Computed values

We ran binary-encounter-Bethe (BEB) theory on G0W0 levels//ωB97X-D3(BJ) on gaseous Hf(OMe)2 (name: dimethoxohafnium) (remark: not checked against measurements) and found that its Maxwellian-averaged ionization rate coefficient at an electron temperature of 2 eV is 2e-15 m³/s, its Maxwellian-averaged ionization rate coefficient at an electron temperature of 3 eV is 8.8e-15 m³/s, its Maxwellian-averaged ionization rate coefficient at an electron temperature of 5 eV is 3.6e-14 m³/s and its Maxwellian-averaged ionization rate coefficient at an electron temperature of 10 eV is 1.3e-13 m³/s.